DFT results

LAK on r2SCAN geometries gives an H atom (of a hydroxyl; nearest O at 1.007 and 1.57 Å; its O has In at 2.26 Å (which has 6 O), In at 2.30 Å (5 O), In at 2.33 Å (6 O)) at interstitial H (charge +1; as a hydroxyl; nearest metals In at 2.6 Å, In at 2.7 Å, In at 2.8 Å, In at 2.9 Å and In at 3.0 Å) in amorphous oxide of In and Zn in the atomic ratio 5:1 (remark: such values missed their lab check, which had only other elements; a learned potential made the glass) a ²H NMR quadrupolar coupling parameter C_Q of 0.173 MHz and a quadrupolar asymmetry parameter η_Q of 0.04.
r2SCAN-D4/SMD//B3LYP-D4 predicts that the aqueous oxidation of the Si-Si bond of Si(OH)3-SiH2BH3⁻ (a cluster model of boron-doped silicon) by HO2⁻ (3 further explicit waters, etchant at 1 mol/L, multistep oxidation) (remark: this method missed its lab check; the change with temperature is unreliable; continuum solvation is poor at so high a charge) has a per-bond log10 TST rate (rate in s⁻¹) for 1 M etchant at T = 80 °C of 4.0.
r²SCAN gives an added nitrogen atom in amorphous Ta4N (in one cell, at the most stable site, with nearby atoms Ta 2.08, Ta 2.10, Ta 2.22, Ta 2.31, Ta 2.39, Ta 2.39 Å away) (remark: a learned potential made the glass) a ν_min of the three N modes (host fixed) of 298 1/cm, a ν_2 of N (fixed host, ν_1 ≤ ν_2 ≤ ν_3) of 436 1/cm and an ω_max of the three N vibrational modes in the frozen-host approximation of 638 1/cm.
optB86b-vdW on r2SCAN geometries predicts that the Si_Ni defect in Ni2Al3 (P-3m1) (rich limits set by the pure elements or spontaneous vacancies, ignoring other compounds) (remark: not checked against measurements) has a dissolution energy of Si from bulk Si (Ni-rich) of 1.78 eV and a dissolution energy of Si from bulk Si (Al-rich) of 0.24 eV.
HSE06 predicts that the Vac_B–H_i complex in zinc-blende BN (charge 0, spin 1, about C3v symmetry, nucleus: N with 4 B at 1.56 to 1.58 Å, 2.46 Å from the atom with the most spin, mean of 6 alike) has a smallest-magnitude principal value of the ¹⁴N hyperfine tensor of 1.77 MHz, a ¹⁴N HFC principal value A_ii (second largest in magnitude) of 1.79 MHz, a largest-magnitude principal value of the ¹⁴N hyperfine tensor of 5.48 MHz and a core-polarization correction to the ¹⁴N Fermi-contact hyperfine coupling of -1.12 MHz.
PBE0-D3(BJ)/SMD//B3LYP-D4 gives the aqueous cleavage of the Si-C bond of Si(OH)2-CH2 in the ring Si(OH)2CH2(SiH2CH2) (a cluster model of SiC or SiCO) by OH⁻ (3 further explicit waters, etchant at 1 mol/L, associative path) (remark: this method missed its lab check; the change with temperature is unreliable) a per-bond log10 TST rate (rate in s⁻¹) for 1 M etchant at T = 80 °C of 3.8.
RPBE//rev-vdW-DF2 gives the cleavage of SiH3Cl* into SiH2Cl* and H* on the (100) face of Co/Si-terminated CoSi predosed with 3.2 Me-amd per square nanometre (1.56 nm² cell, Me-amd: N,N'-dimethylacetamidinate) (remark: not checked against measurements; the surface itself rearranges; the layer rearranges into a higher form than its reference, and a lower one may exist; it may split as it lands; the layer rearranges into a lower form than its reference; the layer has a lower arrangement that the search missed) an energy of reaction with all species adsorbed separately of -0.45 eV.
rev-vdW-DF2 predicts that the elementary step *SiF → *F + *Si on Ir(100) (remark: not checked against measurements) has an energy of reaction with all species adsorbed separately of 1.69 eV.
r²SCAN gives CoSi2 (Fm-3m) (fluorite-type structure, under a constant hydrostatic tension of 2 GPa, in shear on (001) along [110], other stresses relaxed, stress and strain counted from the hydrostatic state) (remark: the structure may change to another form before the highest stress; past the first instability in r2SCAN) a relative change in shear-plane spacing at 14.9% shear strain of -1.4 %, a relative change in shear-plane spacing at 15.8% shear strain of -1.5 %, a relative change in shear-plane spacing at 17.5% shear strain of -1.5 %, a relative change in shear-plane spacing at 21% shear strain of -1.4 %, a relative change in shear-plane spacing at 24.5% shear strain of -1.2 % and a relative change in shear-plane spacing at 28% shear strain of -0.8 %.
collision-limit rate theory on r2SCAN-D4//ωB97X-D3(BJ) gives the gas-phase ligand exchange MoH2Cl3 + BH3 → MoH3Cl2 + BH2Cl (remark: not checked against measurements; no saddle was found, and the real rate may be far lower; the pair may lose H2 instead) a log10 rate constant (upper bound, cm3 molecule-1 s-1, 100 °C, high-P limit) of -9.8, a log10 rate constant (upper bound, cm3 molecule-1 s-1, 200 °C, high-P limit) of -9.7, a log10 rate constant (upper bound, cm3 molecule-1 s-1, 300 °C, high-P limit) of -9.6 and a log10 rate constant (upper bound, cm3 molecule-1 s-1, 400 °C, high-P limit) of -9.5.
rev-vdW-DF2 gives Cl in-diffusion at the Mo/Si-terminated tetragonal MoSi2(110) surface (1.9 Cl atoms/nm², from its most stable site on the surface to that 2.15 to 4.3 Å deep) (remark: not checked against measurements; a lower route may have been missed; the saddle leads to a state with a displaced host atom) a ZPE-uncorrected overall barrier of 9.46 eV, a zero-point vibrational energy (ZPVE) correction to the barrier height of 0.02 eV and a prefactor of the rate constant at 300 °C of 3.3e+11 s⁻¹.
r2SCAN ΔSCF on r2SCAN+rVV10 geometries predicts that an O atom (bonded to H and C, and to Hf of the surface; donating an H bond to O) of intact adsorbed hexafluoroacetylacetone (enol) on HfO2 (amorphous, 6.7 surface F per nm²) (coverage 0.84 per nm²) (remark: its lab check passed, but had no case like this; one small patch, and a learned potential made the glass; the surface is metastable, as it has a lower form; a bond of the surface opens) has an O 1s BE (vs. E_vac of the adsorbate-free surface, one-point calibration to experiment) of 539.65 eV, an O 1s binding energy shift relative to the substrate peak of 4.02 eV, a ΔBE_initial(O 1s) vs. substrate peak of 2.66 eV and a final-state contribution to the O 1s core-level shift relative to the substrate peak of 1.36 eV.